Calculated properties

Compound	Case	Method	Remark	Result
Ga substituting for Si near the Si$_3$N$_4$/Al$_{0.25}$Ga$_{0.75}$N interfaces on both polar faces	2.8 Å into the amorphous Si3N4 from interface 2, the N face, (000-1), of Al0.25Ga0.75N against Si3N4, at a site bonded to 4 N	hybrid DFT (HSE06)	one site in one model	net spin magnetic moment in charge state -2 1 Bohr magnetons; nearest-neighbor distance of the Ga atom, to N, charge state -2 1.872 Å; IAO charge of the Ga atom, charge state -2 0.86 e; largest Hirshfeld atomic magnetic moment, on Si, in charge state -2 0.40 Bohr magnetons
In_Si near the a-SiO$_2$/a-InGaZnO$_4$ interface	5.8 Å into the amorphous SiO2 from interface 2, at a site bonded to 4 O	hybrid DFT (HSE06)	one site in one model	net spin magnetic moment in charge state -1 0.00 Bohr magnetons; nearest-neighbor distance of the In atom, to O, charge state -1 1.969 Å; IAO charge of the In atom, charge state -1 1.35 e
Zn on In's site beside a vacancy of Se in free-standing monolayer InSe	-	hybrid DFT (HSE06)	such sites, shapes and spins missed their lab check	total magnetic moment (spin only) in charge state -1 0.0 Bohr magnetons; Zn–Se bond length to the nearest neighbor (q = -1) 2.45 Å; net Bader charge of Zn in the -1 charge state 0.50 e
an O vacancy near the interface of SiO2 on Si3N4 (model 2)	0.6 Å into the amorphous SiO2 from interface 1, at a site bonded to 2 Si	hybrid DFT (HSE06)	one site in one model	net spin magnetic moment in charge state -1 1 Bohr magnetons; closest Si–Si distance across the vacancy at charge -1 2.53 Å; largest Hirshfeld atomic magnetic moment, on Si, in charge state -1 0.52 Bohr magnetons
interstitial C near the interface of Al2O3 on 4H-SiC(0001)	0.5 Å into the amorphous Al2O3 from interface 2, the C face, (000-1), of 4H-SiC against Al2O3, bonded to 1 C + 3 Si at charge +2, bonded to 2 Al + 1 C + 1 Si at charge -4	hybrid DFT (HSE06)	one site in one model; its depth differs with its charge	net spin magnetic moment in charge state +1 1 Bohr magnetons; shortest bond length of the C atom, to C, charge state +1 1.361 Å; IAO charge of the C atom, charge state +1 -0.73 e; largest Hirshfeld atomic magnetic moment, on C, in charge state +1 0.40 Bohr magnetons
near-interfacial H_i defect in an a-ZrO$_2$/a-Al$_2$O$_3$ stack	4.2 Å into the amorphous ZrO2 from interface 2, bonded to 1 O at charge +1, bonded to 2 Zr at charge -2	hybrid DFT (HSE06)	one site in one model	net spin magnetic moment in charge state -1 0.00 Bohr magnetons; nearest-neighbor distance of the H atom, to Zr, charge state -1 1.975 Å; IAO charge of the H atom, charge state -1 -0.27 e
V_O–Cl complex near the m-HfO$_2$(001)/a-SiO$_2$ interface	0.2 Å into the monoclinic HfO2 from interface 1	hybrid DFT (HSE06)	one site in one model; the defect moves or rebonds away from this site; its depth differs with its charge	net spin magnetic moment in charge state 0 1 Bohr magnetons; nearest-neighbor distance of the Cl atom, to Si, charge state 0 2.053 Å; IAO charge of the Cl atom, charge state 0 -0.14 e; largest Hirshfeld atomic magnetic moment, on Hf, in charge state 0 0.36 Bohr magnetons
single F atom interacting with a perfect free-standing monolayer of 1H-MoS$_2$	where it lands	RPBE-D3(0) on r2SCAN+rVV10 geometries	-	magnetic moment from the integrated net spin density 1 Bohr magnetons